DFT results

| formula | case | theory | remark | core-level Ni 2p3/2 binding-energy shift (relative to the substrate's own line) [eV] |
|---|---|---|---|---|
| clean (010)-oriented NiSi surface (Pnma convention, b shorter than a and c) | surface Ni atom (bonded to 4 Si, and to O of the adsorbate; 0.1 Å above the adsorbate-free surface's top heavy atom) beside intact adsorbed Si(OEt)4, θ = 0.44 nm⁻² | RPBE ΔSCF on r2SCAN+rVV10 geometries | its lab check passed, but had no case like this; the thin slab distorts; the surface is metastable, as it has a lower form | -0.83 |